Simulation summary

gaseous TiH(vinyl)3, name: hydridotrivinyltitanium by ωB97X-D3(BJ) -> Ti(center)–H(ligand) distance 1.750 Å, Ti(center)–C(ligand) distance 2.011 Å, C-Ti-C bond angle 95 °, θ(C–Ti–H) 121 °